With HISS, we obtain for the (0 1 0) facet of monoclinic BiBa2SbO6 (12.0 Å film) an ionization energy of 5.95 eV. With HSE, we obtain for the (0 0 1) facet of europium(II) molybdate (space group I41/a) (5.8 Å film) an ionization energy of 4.52 eV. With GGA-PBEsol, we obtain for a N_O center (site 2 of 2) in a sheet of dichlorodioxomolybdenum(VI) (1 in 8) an ionization energy of 7.55 eV. With r²SCAN, we obtain for a 2D form of CrPS3Te (space group C2/m) (1 layer) an ionization energy of 6.08 eV. Calculations on the (0 1 0) facet of monoclinic scandium oxide fluoride (5.1 Å film) with HSE03 yield an ionization energy of 4.55 eV. With HSE12s, we obtain for the (11-20) facet of ZrHf2SiC4 (space group P3m1) (7.0 Å film) an ionization energy of 3.97 eV. Calculations on the (010) surface of Rb2Li2PbO4 (space group C2/m) (3.4 Å film) with HISS yield an ionization energy of 5.05 eV. With r²SCAN, we obtain for the (0 1 0) facet of ordered Cd0.6Hg0.4Se0.4Te0.6 (space group Cm) (9.0 Å film) an ionization energy of 5.56 eV. Calculations on the (0 1 0) facet of CuLaSrSe3 (space group P21/m) (10.3 Å film) with WC yield an ionization energy of 4.82 eV. Calculations on the (100) surface of Sr2BeP2 (space group Cmc21) (5.9 Å film) with GGA-PBEsol yield an ionization energy of 3.84 eV. With GGA-PBEsol, we obtain for the (010) surface of IrIn2BiO8 (space group Cmmm) (3.5 Å film) (remark: not the ground state) an ionization energy of 5.69 eV. Calculations on the (1 0 0) facet of ordered GaP0.2Sb0.8 (space group Imm2) (8.5 Å film) with r²SCAN yield an ionization energy of 4.90 eV. Calculations on the (100) surface of Hg3Zn2Te5 (space group C2) (20.0 Å film) with optB88-vdW yield an ionization energy of 5.33 eV. With HSE06+D3, we obtain for a 2D form of Hf3S4Se2 (space group P31m) (2 layers) (remark: doubtful) an ionization energy of 6.54 eV. With HSEsol, we obtain for the (1 0 0) facet of magnesium telluride (space group P42/mnm) (3.9 Å film) an ionization energy of 6.28 eV. With WC, we obtain for the (100) surface of HfWS4 (space group P21) (11.3 Å film) an ionization energy of 4.91 eV.